First-principles data

electron-impact ion-pair formation from gas-phase NClBr giving NCl⁺ and Br⁻ by PBE0-D3(BJ)//ωB97X-D3(BJ) (remark: not checked against measurements) → thermodynamic threshold (T = 0 K) 9.23 eV
perovskite KNbO3, stress-free, space group R3m, pseudocubic axes a ≤ b ≤ c, single domain at 0 K and fixed strain by r²SCAN+rVV10 with PBEsol's Born charges and ε∞ (remark: this method missed its lab check; the cell is polar, so this may be a frozen ferroelectric's response; one mode may be slightly unstable) → static relative permittivity along the a axis 42.5, total (electronic + ionic) dielectric constant along b 41.9, static permittivity parallel to the c axis 41.9
interstitial O₂ molecule in InGaZnO₄ (amorphous, 3 K/ps cooling), void-adjacent site whose q = 0 configuration is triplet O₂ with neither O metal-bound by HSE06 (relaxed in HSE06) (remark: a learned potential made the glass; not checked against measurements, and a related check on crystals missed; one site in one model) → correlation energy U including structural relaxation 0.25 eV
4H-SiC (space group P63mc), interstitial H, 4H polytype, charge -1 by DFT-PBEsol → minimum hydrogen–silicon separation r_min 1.79 angstrom, radial force constant of the shortest H–Si pair 0.6 eV/Å², interatomic distance r between H and its 2nd–4th closest Si atoms 1.82 angstrom, H–Si stretching force constant for the 2nd to 4th nearest Si atoms 0.2 eV/Å², interatomic separation r(H-C) for the 6 C atoms closest to H 2.23 angstrom, harmonic hydrogen–carbon stretch constant for the 6 closest carbon atoms 3.0 eV/Å²
cubic indium oxide, Ni_In center, charge 0, spin 1/2, on the In site with 6 O at a mean 2.18 Å, about Ci symmetry, nucleus: O with 3 In at 2.11 to 2.17 Å and 1 Ni at 2.18 Å, 2.18 Å from the atom with the most spin, mean of 2 alike by DD-PBE0 on HSE06 geometries → isotropic ¹⁷O hyperfine constant A_iso -48.4 MHz, uniaxial hyperfine constant b of the oxygen-17 nucleus (A∥ = a + 2b) -12.8 MHz, nuclear quadrupole coupling constant of ¹⁷O 1.28 MHz, N↑ − N↓ in the atom's Voronoi cell 0.075 electrons
gas-phase reaction SbCl3(NHMe2) → SbCl3 + HNMe2 by ωB97M-V//PBE0-D3(BJ) (remark: not checked against measurements) → bond dissociation enthalpy at 298 K 58.0 kJ/mol, ΔrG (298 K, 1 bar) 11 kJ/mol, ΔrG (500 K, 1 bar) -23 kJ/mol, ΔrG (700 K, 1 bar) -56 kJ/mol
gas-phase dissociative ionization e⁻ + Mo(NtBu)H2 → Mo(NtBu)H⁺ + H + 2 e⁻ by r²SCAN-D4//ωB97X-D3(BJ) (remark: not checked against measurements) → thermodynamic threshold (T = 0 K) 9.20 eV
(101̄0)-oriented β-Si₃N₄ with 4.5 NH₂ and 4.5 NH surface species per nm², band of the wag of NH2 bonded to Si (mixed with the motion of the slab's own bonds; Si-N stretch of NH2 bonded to Si; 6 modes per cell), slab model with a cell area of 1.3 nm² by DFT-PBEsol (remark: not checked against measurements; less sure, as it couples to atoms that were held) → per-cell infrared absorption intensity for light polarized normal to the surface 190 km/mol
atomic N adsorbed on Ir(111) precovered with 3.9 NH per nm², 1.03 nm² cell by rev-vdW-DF2 (remark: the layer rearranges into a lower form than its reference; the search may have missed a lower arrangement of the layer) → Bader net charge Q_ads -0.76 e, adsorption-induced work function change 0.04 eV, ω_max of the adsorbate (harmonic) 547 1/cm
hydroxylated (0001) slab of wurtzite ZnO (bridging OH: 5.6 nm⁻²), surface O atom (bonded to H and 2 Zn; accepting an H bond from O; 0.3 Å above the adsorbate-free surface's top heavy atom) beside reacted acetylacetone (enol) (split into C5H7O2 (on Zn) and H (on O)), at a coverage of 0.92/nm² by r²SCAN ΔSCF on r²SCAN+rVV10 geometries (remark: the slab has an unscreened polarization field; other products may be lower) → O 1s XPS shift due to final-state effects, measured from the substrate's own peak 1.10 eV
zinc blende Ge₀.₅Si₀.₅ (space group F4̄3m), Feᵢ center by DD-RSH-CAM (remark: a lower state may be missing; this method missed its lab check) → lowest thermodynamically stable charge state 0.00 e
amorphous Al₂O₃ with one added Mg atom, q = +2 e, averaged over the simulation cells by PBEsol on r²SCAN geometries (remark: not checked against measurements; a learned potential made the glass; a lower path may be missing) → overall barrier to travel 10 Å from the most stable position 2.67 eV